{"formula": "single Co adatom at a square-microfacet (A-type) step on the Os(0001) surface", "xc": "transition-state theory on r²SCAN+rVV10", "remark": "this method missed its lab check on barriers", "hopping rate per path along the step edge, at its foot, at 25 °C [s⁻¹]": 0.0086, "hopping rate per path along the step edge, at its foot, at 100 °C [s⁻¹]": 8.5, "hopping rate per path along the step edge, at its foot, at 250 °C [s⁻¹]": 22000, "hopping rate per path along the step edge, at its foot, at 400 °C [s⁻¹]": 1.7e+06}
{"formula": "hexagonal BN", "case": "N on the B site (NB), at the measured lattice, charge +1, spin 1/2, about D3h symmetry, nucleus: B with 3 N at 1.44 to 1.46 Å, 4.35 Å from the atom with the most spin, mean of 3 alike", "xc": "r²SCAN on HSE06 geometries", "remark": "in a test radical the isotropic part was over 25% off the all-electron value", "a_iso(¹¹B) [MHz]": -1.15, "axial part b of the boron-11 hyperfine tensor (where A∥ = a + 2b) [MHz]": 0.32}
{"formula": "amorphous Ga-Zn oxide (Ga:Zn = 1:5)", "case": "H atom (neighbours Zn at 1.64 Å (which has 2 O), Zn at 2.25 Å (4 O); nearest O at 2.83 and 2.85 Å) at an O vacancy holding one H (charge 0; as H on metal; the missing O was bonded to 4 Zn; nearest metals Zn at 1.9 Å, Zn at 2.0 Å, Zn at 2.1 Å, Zn at 2.4 Å and Zn at 3.6 Å)", "xc": "LAK on r²SCAN geometries", "remark": "not checked against measurements; a learned potential made the glass; this form is never the stable one in HSE06", "¹H a_iso [MHz]": 81.4, "¹H hyperfine interaction along the principal axis of weakest coupling [MHz]": 79.2, "middle eigenvalue of the ¹H hyperfine matrix (ordered by magnitude) [MHz]": 80.0, "¹H A-tensor principal value (largest by absolute value) [MHz]": 85.1}
{"formula": "H out-diffusion at the Ru(10-10) surface", "case": "the most weakly bound atom of an adsorbed layer of 14.4 H atoms/nm² (10 per cell), with the others left on the surface, from its most stable site up to 2.15 Å deep to that on the surface", "xc": "r²SCAN+rVV10 on rescaled rev-vdW-DF2 geometries", "remark": "not checked against measurements; the saddle leads to a state with another adatom moved", "overall activation energy (no ZPE) [eV]": 0.37}
{"formula": "luzonite Ga3AlAs4", "sg": "P-43m", "case": "Al-site Mg (MgAl), an ordered alloy, with the pure elements as reservoirs", "xc": "DFT-HSE06", "remark": "not checked against measurements", "ΔHf (EF = E_VBM + Eg/2) [eV]": 0.44, "preferred defect charge q with the electron chemical potential at mid-gap [e]": -1, "formation energy (charge -1, Fermi level at VBM) [eV]": 1.28}
{"formula": "low-cristobalite SiO2(101) carrying 4.9 single (Q³) SiOH groups per 100 Å²", "case": "reaction O-WF5* + glycol → O-WF4(OCH2CH2OH)* + HF (co-reactant's ligand exchange; following O-H* + WF6 → O-WF5* + HF; the grafted W is bonded to one O of the surface), 1.63 nm² cell", "xc": "r²SCAN+rVV10", "remark": "charges from the smooth valence density", "Bader charge on the reacting W atom in the transition state [e]": 3.34, "Bader charge on the reacting F atom in the transition state [e]": -0.71}
{"formula": "tetragonal rutile SnO2", "case": "Sn-site Sb next to a vacant Sn site (SbSn–VSn), charge -2, spin 1/2, about C1 symmetry", "xc": "r²SCAN on HSE06 geometries", "remark": "not fully relaxed", "spin population summed over all O atoms [electrons]": 1.02, "spin population summed over all Sb atoms [electrons]": 0.00, "spin population summed over all Sn atoms [electrons]": -0.02}
{"formula": "amorphous In-Ga mixed oxide with a molar In-to-Ga ratio of 1:2", "case": "O atom (bonded to 1 In and 2 Ga; 3.10 Å from the defect) at an O vacancy (charge 0; the missing O was bonded to 1 In and 2 Ga; nearest metals In at 1.7 Å, Ga at 1.8 Å, Ga at 2.8 Å, Ga at 3.1 Å and In at 3.3 Å)", "xc": "DFT-r2SCAN", "remark": "not checked against measurements; a learned potential made the glass; includes a lasting rearrangement of the glass; with the core hole its sign may differ", "O 1s binding energy shift without final-state effects, relative to the O average in the defect-free film [eV]": -0.57, "O 1s BE shift (initial state only, same atom, defective minus pristine) [eV]": -0.28}
{"formula": "hydrogen interstitial (H_i) in a-In-Al-Zn-O with In:Al:Zn = 3:1:2", "xc": "DFT-HSE06", "remark": "a learned potential made the glass; not checked against measurements; some of its traps are shallow in r2SCAN, and may ionise in a larger cell", "s.d. over sites of ΔE(hydride → OH next to two trapped electrons) for q = -1 [eV]": 0.33}
{"formula": "clean RuO2(110) surface with an adsorbed Ni_2 cluster", "case": "lowest flat-lying form", "xc": "DFT-PBEsol", "remark": "the slab's magnetism may be an artefact", "minimum intra-cluster Ni-Ni bond length [Å]": 2.53, "nearest-neighbor distance to a surface O atom [Å]": 1.88, "qB(cluster) [e]": 1.08, "Σm_Hirshfeld over the cluster atoms (spin only) [μ_B]": 1.4, "E_adh (vs. isolated cluster at its as-adsorbed geometry, positive if bound) [eV]": 5.66}
{"formula": "Pd", "sg": "Fm-3m", "case": "interstitial Ar, another low site, Ar next to 6 Pd, host Pd displaced off the lattice sites, 1.38 Å from the nearest ideal Pd site", "xc": "DFT-r2SCAN", "remark": "run without spin, though r2SCAN would give the crystal moments", "closest Ar-Pd contact [Å]": 2.22}
{"formula": "H-decorated O vacancy near the interface of amorphous HfO2 on amorphous SiO2", "case": "5.5 Å into the amorphous SiO2 from interface 1", "xc": "DFT-r2SCAN", "remark": "one site in one model; shallow levels aren't counted; the passivant doesn't stay bonded at the defect; its depth differs with its charge", "stable charge state q at EF = EV (amorphous HfO2) [e]": 1, "equilibrium defect charge in the n-type limit, EF = EC of amorphous HfO2 [e]": -1}
{"formula": "β-Si3N4", "case": "Si-site Al next to Si-site Al (AlSi–AlSi), in its lowest form at each charge", "xc": "DFT-r2SCAN", "remark": "not checked against measurements", "V_rel (q = 0) [Å3]": 7.1, "formation energy sensitivity to equibiaxial tensile strain in the (001) plane for the defect with charge 0, ∂E_form/∂ε [meV/%]": -316, "minimum ∂E_form/∂ε over orientations, uniaxial tension along [100] with lateral relaxation, charge state 0 [meV/%]": -116, "rate of change of the formation energy with uniaxial-stress tensile strain along [100], q = 0, highest value over orientations [meV/%]": -75}
{"formula": "TiI4 adsorbed on the clean m-HfO2(-111) surface", "case": "coverage 0.76 per nm², intact", "xc": "HSE06-D3//r²SCAN+rVV10", "remark": "not checked against measurements; at best metastable, as a reacted form is lower in r2SCAN+rVV10", "E_ads (negative for stable adsorption) [eV]": -3.97}
{"formula": "monoclinic Ga2O3", "case": "Ga-site Mn (MnGa), charge -1, spin 5/2, on the Ga site with 6 O at a mean 2.00 Å, about Cs symmetry, nucleus: Ga with 6 O at 1.89 to 2.10 Å, 3.05 Å from the atom with the most spin, mean of 2 alike", "xc": "DD-PBE0 on HSE06 geometries", "nuclear quadrupole coupling constant (NQCC) of gallium-69 [MHz]": -7.29, "net spin within the atom's Voronoi cell [electrons]": 0.002}
{"formula": "diamond (C)", "case": "substitutional Au atom (AuC), net spin 1 μB at charge +2 and 2 μB at charge +1", "xc": "DD-r²SCAN", "remark": "the spin is unsure; such values missed their lab check", "E_rel (q = +2, from the q = +1 geometry) [eV]": 0.21, "mean number of phonons emitted (Huang–Rhys factor) on relaxing in charge state +2 from the charge +1 geometry": 6.9, "effective phonon energy at charge +2, +2/+1 configuration coordinate [meV]": 30, "E_rel (q = +1, from the q = +2 geometry) [eV]": 0.19, "mean number of phonons emitted (Huang–Rhys factor) on relaxing in charge state +1 from the charge +2 geometry": 6.4, "effective phonon energy at charge +1, +2/+1 configuration coordinate [meV]": 30}